First-principles data

α-quartz SiO2, F-for-O substitution paired with a Ge-for-Si substitution, charge 0, spin 1/2, about C1 symmetry, nucleus: O with 1 Si at 1.62 Å and 1 Ge at 1.76 Å, 1.76 Å from the atom with the most spin, mean of 2 alike by HSE → p contribution to the site's PAW-sphere spin magnetisation 0.088 electrons